DFT results

Sc3IrGa5 in P-62m, (10-10) surface, 22.8 Å film | optB88-vdW | density of states within about 0.2 eV of the Fermi energy: 0.496 states/eV per atom
ZrIn$_2$Ga in I4/mmm, No. 139 | r2SCAN+SOC | density of states within about 0.2 eV of the Fermi energy: 0.278 states/eV per atom | mean Fermi speed: 7.875 10⁵ m/s
Hf$_2$ZrVN$_4$(11$\bar{2}$0) surface in R3m, No. 160, 7.9 Å thin film | HSE06 | density of states within about 0.2 eV of the Fermi energy: 0.349 states/eV per atom
Hf$_2$Zr$_2$NbN$_5$ in I4mm, No. 107 | HSE03 | density of states within about 0.2 eV of the Fermi energy: 0.266 states/eV per atom
CsRu$_2$As$_2$(101) surface in I4/mmm, No. 139, 3.9 Å thin film | HSE06 (remark: doubtful) | density of states within about 0.2 eV of the Fermi energy: 0.421 states/eV per atom
Zr$_4$VN$_4$(101) surface in I4/m, No. 87, 7.6 Å thin film | MS-PBEl | density of states within about 0.2 eV of the Fermi energy: 0.692 states/eV per atom
Mo$_6$Cr$_7$(10$\bar{1}$1) surface in R$\bar{3}$m, No. 166, 8.2 Å thin film | HSE06 | density of states within about 0.2 eV of the Fermi energy: 0.653 states/eV per atom
ScPtAgZn in F$\bar{4}$3m, No. 216 | HSE06 | density of states within about 0.2 eV of the Fermi energy: 0.400 states/eV per atom | mean Fermi speed: 8.061 10⁵ m/s
Hf$_3$SiC(110) surface in Cmcm, No. 63, 9.7 Å thin film | BEEF-vdW | density of states within about 0.2 eV of the Fermi energy: 0.633 states/eV per atom
SnTe$_2$(0001) surface in P$\bar{3}$m1, No. 164, 5.7 Å thin film | PBEsol (remark: doubtful) | density of states within about 0.2 eV of the Fermi energy: 0.489 states/eV per atom
Ni3Ge2 in R-3m, (0001) surface, 18.3 Å film | LDA | density of states within about 0.2 eV of the Fermi energy: 0.594 states/eV per atom
MgRuNiGa(110) surface in F$\bar{4}$3m, No. 216, 8.4 Å thin film | PBEsol (remark: doubtful) | density of states within about 0.2 eV of the Fermi energy: 0.803 states/eV per atom
Cu5P2 in Ibam, (110) surface, 10.2 Å film | vdW-DF3-opt1 | density of states within about 0.2 eV of the Fermi energy: 0.374 states/eV per atom
La$_8$Zn(110) surface in I4/mmm, No. 139, 7.5 Å thin film | r2SCAN+SOC | density of states within about 0.2 eV of the Fermi energy: 1.349 states/eV per atom
AuIn8 in I4/mmm | HISS | density of states within about 0.2 eV of the Fermi energy: 0.356 states/eV per atom
CaSc2Pd2 in P4/mbm, (100) surface, 7.8 Å film | optPBE-vdW | density of states within about 0.2 eV of the Fermi energy: 0.986 states/eV per atom